Within LDA, the (1 0 1) facet of CuAl2-type CrSb2 (film 8.6 angstroms in thickness) is found to have a N(E) within ~0.2 eV of E_F of 0.914 states/eV per atom, a spin polarization near E_F of 30.20 % and a maximum site-projected spin moment of 2.791 μB.
Within MACE-MPA-0 (machine-learned potential), NiZnSb (F-43m) is found to have a cell volume per atom of 17.7 Å³/atom.
Within PBEsol, a substitutional bismuth impurity at the cadmium site in CdTe (1-in-16 replacement) (remark: doubtful: it includes the strain energy of another functional's geometry) is found to have a substitution energy of 1.98 eV.
A neutral bismuth antisite on the antimony site in BiSbSe3 (R3m) (-0.5% biaxial (0001) strain, 35-atom supercell, elemental reference states) was studied in PBEsol+D3 (remark: doubtful: it includes the strain energy of another functional's geometry), where its formation energy E_f equals -0.32 eV.